According to r2SCAN+rVV10, HfP$_2$ (Pnma, No. 62) has a density of 8.18 g/cm³, an energy above competing phases of -72 meV/atom, a cohesive energy of 5.64 eV/atom and a states at Fermi level of 0.12 per eV per atom. As measured, it has a density of 8.165 g/cm³ (X-ray).
At the r²SCAN level, Cr$_3$GeN (Cmcm, No. 63) shows a density of 6.54 g/cm³, an energy above competing phases of 17 meV/atom, a cohesive energy of 4.16 eV/atom and a states at Fermi level of 0.61 per eV per atom.
At the r²SCAN level, IrNiTi$_2$ (Fm$\bar{3}$m, No. 225) shows a density of 10.15 g/cm³, a cohesive energy of 5.96 eV/atom and a states at Fermi level of 0.87 per eV per atom.
According to r2SCAN+rVV10, NaNi$_2$O$_4$ (R$\bar{3}$m, No. 166) has a density of 4.51 g/cm³, an energy above competing phases of 10 meV/atom and a cohesive energy of 4.47 eV/atom.
According to r²SCAN, Fe$_3$Ir$_2$ (R$\bar{3}$m, No. 166) has a density of 13.94 g/cm³, a cohesive energy of 5.74 eV/atom and a states at Fermi level of 0.645 per eV per atom.
According to r²SCAN, AlMnPt$_2$ (I4/mmm, No. 139) has a density of 13.51 g/cm³, a cohesive energy of 5.45 eV/atom and a states at Fermi level of 0.257 per eV per atom.
According to r²SCAN, PtIn2 (Fm-3m) has a density of 10.74 g/cm³, an energy above competing phases of -55 meV/atom and a states at Fermi level of 0.37 per eV per atom. When it is measured, the density is 10.94 g/cm³ (damiaoite, given as specific gravity).
According to GGA-PBE, HoRbSe$_2$ (R$\bar{3}$m, No. 166) has a density of 5.50 g/cm³ and an energy above competing phases of -157 meV/atom.
At the r2SCAN+rVV10 level, B$_7$Se$_3$ (C2/m, No. 12) shows a density of 3.86 g/cm³, an energy above competing phases of -39 meV/atom and a cohesive energy of 5.42 eV/atom.
At the r2SCAN+rVV10 level, CsGaO$_3$Rb$_2$ (C2/m, No. 12) shows a density of 4.84 g/cm³, an energy above competing phases of -1 meV/atom and a cohesive energy of 3.78 eV/atom.
At the r2SCAN+rVV10 level, O$_6$Rb$_2$RuTa (Imm2, No. 44) shows a density of 6.21 g/cm³, an energy above competing phases of 45 meV/atom and a cohesive energy of 5.49 eV/atom.
At the r2SCAN+U level, KMnWF6 (R3) shows a density of 4.53 g/cm³.
At the GGA-PBE level, CuS$_2$Y (P2$_1$/c, No. 14) shows a density of 4.80 g/cm³, an energy above competing phases of -3 meV/atom and a cohesive energy of 4.85 eV/atom.
At the LDA level, HfOsSi (F$\bar{4}$3m, No. 216) shows a density of 12.33 g/cm³ and a states at Fermi level of 1.16 per eV per atom.
According to GGA-PBE, Mn$_4$P$_2$U (P4$_2$/mnm, No. 136) has a density of 9.36 g/cm³, an energy above competing phases of -26 meV/atom, a cohesive energy of 4.72 eV/atom and a states at Fermi level of 1.39 per eV per atom.
At the r2SCAN+rVV10 level, BaSe$_2$ (C2/c, No. 15) shows a density of 4.96 g/cm³, an energy above competing phases of 11 meV/atom and a cohesive energy of 4.18 eV/atom. When BaSe2 (C2/c) is measured, the density is 4.94 g/cm³ (ThC2 type, X-ray diffraction).
At the r²SCAN level, C$_2$O$_4$Zn (P2$_1$/c, No. 14) shows a density of 3.51 g/cm³, an energy above competing phases of 81 meV/atom and a cohesive energy of 5.35 eV/atom.
At the r²SCAN level, LiTaS3 (C2/m) shows a density of 4.63 g/cm³, an energy above competing phases of 14 meV/atom and a cohesive energy of 4.90 eV/atom.
At the GGA-PBE level, Ag$_2$Se$_3$Sn$_2$ (R$\bar{3}$m, No. 166) shows a density of 6.44 g/cm³, an energy above competing phases of 33 meV/atom and a cohesive energy of 3.01 eV/atom.
At the r²SCAN level, CsIO$_3$U (Cmcm, No. 63) shows a density of 5.62 g/cm³, an energy above competing phases of -19 meV/atom and a cohesive energy of 5.41 eV/atom.
According to r2SCAN+rVV10, CsCl-type CsBr (Pm-3m) has a density of 4.57 g/cm³ and a cohesive energy of 3.19 eV/atom. When it is measured, the density is 4.5 g/cm³ (cubic, single crystal) and the cohesive energy is 591 kJ/mol (heats of formation).
At the r²SCAN level, BKO$_4$Si (C2, No. 5) shows a density of 2.81 g/cm³, an energy above competing phases of 13 meV/atom and a cohesive energy of 6.02 eV/atom.
According to r²SCAN, Ge$_2$MnPd$_3$ (Pnma, No. 62) has a density of 9.55 g/cm³, an energy above competing phases of -6 meV/atom, a cohesive energy of 4.35 eV/atom and a states at Fermi level of 0.29 per eV per atom.
According to r²SCAN, K$_2$O$_4$W (C2/m, No. 12) has a density of 4.23 g/cm³ and an energy above competing phases of -101 meV/atom. Experimentally, it has a density of 4.208 g/cm³ (monoclinic).
According to r2SCAN+rVV10, AlAuPo$_4$Zn$_2$ (I$\bar{4}$, No. 82) has a density of 7.71 g/cm³, a cohesive energy of 2.74 eV/atom and a states at Fermi level of 0.003 per eV per atom.
At the GGA-PBE level, U2V (P6/mmm) shows a density of 16.73 g/cm³, an energy above competing phases of -57 meV/atom, a cohesive energy of 6.04 eV/atom and a states at Fermi level of 1.27 per eV per atom.
At the r2SCAN+rVV10 level, CoTaTe (P4/nmm) shows a density of 10.26 g/cm³, a cohesive energy of 5.23 eV/atom and a states at Fermi level of 0.736 per eV per atom.
According to r²SCAN, Cs$_2$F$_6$HgPb (Fm$\bar{3}$m, No. 225) has a density of 6.28 g/cm³, an energy above competing phases of 0 meV/atom and a cohesive energy of 3.45 eV/atom.
According to GGA-PBE, K$_2$PtS$_2$ (Immm, No. 71) has a density of 4.49 g/cm³, an energy above competing phases of -90 meV/atom and a cohesive energy of 3.63 eV/atom.
At the r²SCAN level, PdSb2 (C2/m) (no spin) shows a density of 7.45 g/cm³, a cohesive energy of 3.17 eV/atom and a states at Fermi level of 0.392 per eV per atom. Measurements on PdSb2 (pyrite, Pa-3) find a density of 8.625 g/cm³ (298 K).
According to r²SCAN, BaCaRe2N4 (P4/mmm) has a density of 8.71 g/cm³, a cohesive energy of 5.37 eV/atom and a states at Fermi level of 0.34 per eV per atom.
According to LAK, LiPSr (P$\bar{6}$m2, No. 187) has a density of 3.06 g/cm³ and an energy above competing phases of 92 meV/atom.